compound & system & theory & remark & energy with the perovskite phase taken as zero [meV per formula unit] \\
\hline
ilmenite NdLuO3 & under stress-free conditions & PBEsol & not checked against measurements; the ilmenite-type cell's phonons weren't tested & 266.1 \\
hexagonal PrScO3 with 4H stacking & under stress-free conditions & PBEsol & not checked against measurements; the 4H hexagonal cell's phonons weren't tested & 600.4 \\
ilmenite LaAlO3 & under stress-free conditions & PBEsol & not checked against measurements; the ilmenite-type cell is probably only metastable; the ilmenite-type cell's phonons weren't tested & 1449.9 \\
ilmenite-type LaScO3 & stress-free & PBEsol & not checked against measurements; the ilmenite-type cell's phonons weren't tested & 664.4 \\
hexagonal PrAlO3 with 4H stacking & under stress-free conditions & LDA & not checked against measurements; the 4H hexagonal cell's phonons weren't tested & 489.0 \\
hexagonal SrTiO3 with 4H stacking & under stress-free conditions & LDA & not checked against measurements; the 4H hexagonal cell's phonons weren't tested & 491.7 \\
hexagonal YAlO3 with 4H stacking & under stress-free conditions & LDA & not checked against measurements; the 4H hexagonal cell's phonons weren't tested & 605.8 \\